Ir3CuAl4 [#123] | DFT-PBEsol | elastic constant C33 275.6 GPa | elastic constant C44 130.3 GPa | Poisson's ratio (Hill average) 0.283 | longitudinal speed of sound in a polycrystal 5.493 km/s | transverse speed of sound in a polycrystal 3.023 km/s | elastic Debye temperature 424.1 K
LaRu2B2, slab cut parallel to the (010) plane, about 9 Å thick, with Y for the outermost La | HISS | density of states within about 0.2 eV of the Fermi level 0.302 states/eV per atom
IrAl2 [#157], tin substituting for aluminum (13-fold site), 1 in 36 | r2SCAN+D3(BJ)+SOC | density of states within about 0.4 eV of the Fermi level 0.227 states/eV per atom
Ti2GaN [#194], mercury substituting for gallium, 1 in 8 | DFT (r2SCAN) | substitution energy 0.98 eV
SnSSe [#186], neutral native selenium interstitial, 24-atom cell, from the pure elements | DFT (LDA) (remark: doubtful) | defect formation energy 1.26 eV
Sn3SiO8 [P3] | hybrid DFT (HSE06) (remark: doubtful: the cell and its end members may not have kept one structure) | energy of mixing from SiO2 and SnO2 in the P6322 structure 11.32 meV/atom
Ta2NbC3 [P-3m1], neutral Nb vacancy, 48-atom cell, from the pure elements | optB88-vdW (remark: doubtful: it includes the strain energy of another functional's geometry) | defect formation energy 4.23 eV
(10-11) CaIr2O6 surface [#162], 6.6 Å film | MVS (remark: doubtful) | ionization energy 5.71 eV
Eu2Co3RuSi4 [C222] | DFT-PBEsol | energy of mixing from EuRu2Si2 and EuCo2Si2 in the I4/mmm structure 0.536 meV/atom | Poisson's ratio (Hill average) 0.226 | longitudinal speed of sound in a polycrystal 5.668 km/s | transverse speed of sound in a polycrystal 3.372 km/s | elastic Debye temperature 447.4 K
(100) Mg2Ir3Zn6 surface [#12], 8.6 Å film | DFT (r2SCAN) | work function 4.01 eV
WCr, slab cut parallel to the (001) plane, about 12 Å thick, with Ta for the outermost W | hybrid DFT (HSE06) | work function 4.45 eV
AuCuIn2Sn4 [#156] | hybrid DFT (HSE06) | density of states within about 0.4 eV of the Fermi level 0.407 states/eV per atom
W3ReS2Se6 [#6] | hybrid DFT (HSE06) (remark: doubtful: the cell's symmetry or starting geometry may have kept it from a lower structure) | density of states within about 0.4 eV of the Fermi level 0.158 states/eV per atom
barium molybdate (BaMoO4) [#11], (001) surface, 14.9 Å film | hybrid DFT (HSE06) | calculated band gap 5.68 eV; vs experiment: bulk BaMoO4 (scheelite, I41/a): optical gap = 4.47 eV (powder, ball-milled 30 min at 850 rpm, crystallite size 27 nm, UV-Vis absorption)
ordered Sr0.25Ca0.75O [#221], scandium substituting for strontium, 1 in 4 | SCAN (remark: doubtful: the moment doesn't fit the electron count, so bands are partly filled on this k-mesh) | net spin moment of the cell 0.778 μB | largest spin moment on one atom 0.110 μB
Ru3Sn7 [#229], bismuth substituting for tin (7-fold site), 1 in 28 | DFT (r2SCAN) | lattice constant a 9.413 Å | mean distance from the doped site to its 7 nearest neighbours 2.948 Å | change in volume per atom 0.271 %
Sc3VO6 [R-3] | DFT-PBEsol | density of states within about 0.4 eV of the Fermi level 0.380 states/eV per atom | spin polarisation near the Fermi level 99.98 % | shear modulus (Hill average) 72.86 GPa | Young's modulus (Hill average) 193.6 GPa | elastic constant C11 303.2 GPa | elastic constant C12 129.4 GPa
(11-20) Sr3Ni3Ga4 surface [#160], 10.3 Å film | r2SCAN+rVV10 (remark: doubtful: it includes the strain energy of another functional's geometry) | surface energy 1.21 J/m2
ditantalum silicide (Ta2Si) [#140], cobalt substituting for tantalum, 1 in 16 | hybrid DFT (HSE06) | density of states within about 0.4 eV of the Fermi level 0.433 states/eV per atom
Ba2SrReO6 [#12], neutral native oxygen interstitial, 30-atom cell | DFT (r2SCAN) | largest shift of a host atom 0.843 Å
CaLaRh2 [P4/mmm], neutral Rh-on-La antisite, 32-atom cell | DFT-PBEsol | density of states within about 0.4 eV of the Fermi level 0.573 states/eV per atom
Sr2Pt4Al3Si [C222] | r2SCAN-L | density of states within about 0.4 eV of the Fermi level 0.492 states/eV per atom
Ba4Bi2O [P21/m], neutral Ba vacancy (site 3 of 3), 28-atom cell | PBEsol+D3 | net spin moment of the cell 0.001 μB | largest spin moment on one atom 0.000 μB
lanthanum vanadite (LaVO3) [#62], hydrogen substituting for oxygen (5-fold site), 1 in 24 | DFT-PBEsol (remark: not the ground state) | lattice constant a 5.487 Å | lattice constant b 7.790 Å | lattice constant c 5.489 Å | mean distance from the doped site to its 2 nearest neighbours 1.927 Å | change in volume per atom 0.067 %